Computed values

formula & case & functional & remark & Bader charge of Ti (ground state) [e] & Bader charge of Ti (with the core hole, counting its charge) [e] \\
\hline
hydroxylated anatase TiO$_2$(001) at a terminal OH coverage of 4.7 nm⁻² & surface Ti atom (bonded to 5 O, and to N of the adsorbate; 1.5 Å below the adsorbate-free surface's top heavy atom) beside intact adsorbed pyridine, adsorbate coverage of 0.78 per nm² & r2SCAN on r2SCAN+rVV10 geometries & the real surface's full reconstruction is left out & 2.32 & 2.11 \\